Calculated properties

formula, space group, system, theory, result
Hf4S3Se5, Cm, -, MACE-MPA-0+D3(BJ) (machine-learned potential), volume 23.0 Å³/atom
SiS2-type beryllium dibromide, -, "neutral bromine vacancy (V_Br), 30-atom supercell", r²SCAN, net spin moment of the cell 1 μB; largest spin moment on one atom 0.168 μB